## alpha-cristobalite SiO2 (101) surface carrying 4.9 × 10¹⁴ single silanols/cm², gain peak (mostly the O-H stretch of weakly hydrogen-bonded OH bonded to Si; the highest in wavenumber of 3 such) in the infrared difference spectrum (after less before, reacting groups only, field normal to the surface, 20 cm-1 line width) of the step O-H* + HfCp2Cl2 → O-Hf(C5H5)2Cl* + HCl, 1.6 nm² per periodic cell
r²SCAN+rVV10 results
remark: such values missed their lab check in r2SCAN+rVV10; the product may have lower forms
harmonic vibrational wavenumber ν̃: 3800 1/cm

## amorphous multicomponent oxide with In, Ga and Zn cations in a mole ratio of 2:3:1, O atom (neighbours Ga at 1.85 Å (which has 4 O), Ga at 1.86 Å (4 O), Zn at 2.01 Å (4 O)), defect-free quenched configuration #5, spectral broadening 1 eV, measured ZnO peak used as the energy calibration standard
r²SCAN with a full core hole results
remark: not checked against measurements; a learned potential made the glass
σ_peak (O K-edge absorption, 1st of 2 peaks): 1.00 Mb
O K-edge XAS peak cross-section (peak 2 of 2): 1.00 Mb